Calculated properties

formula & case & method & remark & ΔE‡ (forward) [eV] & energy change of the reaction (products minus reactants) [eV] \\
\hline
an O vacancy near the interface of SiO2 on Si0.5Ge0.5(001) strained to Si & 5.7 Å into the amorphous SiO2 from interface 1, total charge 0, reaction: Si-Si + HF → Si-F + H-Si & r2SCAN+rVV10 & one path at one site in one model; the reactants have a lower arrangement; not checked against measurements & 1.24 & -2.49 \\